DFT results

We ran vdW-DF-C09 on Ba$_{6}$AlSbAs (space group P$\bar{6}$, no. 174) and found that its density of states within about 0.2 eV of the Fermi level is 0.784 states/eV per atom.

We ran rev-vdW-DF2 on SnZr2Se3Te3 (space group P3m1) and found that its density of states within about 0.2 eV of the Fermi level is 0.209 states/eV per atom.